Ag7Mn (P-1, triclinic) by r2SCAN meta-GGA → volume 17.1 Å³ per atom
Tl2Cu2SnSe4(110) surface (Fmm2, orthorhombic), 16.0 Å film by HISS (remark: doubtful: the cells may differ in a second way, such as a distortion that only some of them made, so their differences needn't come from the stated change) → computed E_g (direct) 1.758 eV
Pt2Cu13 (P-1, triclinic) by SG4 → mean density of states in a window of roughly ±0.4 eV centred on E_F 0.336 states/eV per atom
hexagonal Pm2O3, neutral V(Pm) defect, 30-atom cell by GGA-PBEsol (remark: 4f levels left out; 4f moments left out) → total magnetization of the cell 2.997 μB, maximum site-projected spin moment 0.251 μB
LaHBr2 (P63/mmc, hexagonal), 2D sheet, 2 layers by EV93 → EA 3.04 eV
Hf4ZrC5 (I4/mmm, tetragonal) by r2SCAN+SOC → mean density of states in a window of roughly ±0.2 eV centred on E_F 0.113 states/eV per atom
NaLa2TlSe4 (P2/m, monoclinic) by WC → ΔE_f -1.61 eV atom⁻¹
ZrZnInAl (Pmmm), Au substituting for Zn, 1 in 8 by r2SCAN meta-GGA → mean density of states in a window of roughly ±0.4 eV centred on E_F 0.265 states/eV per atom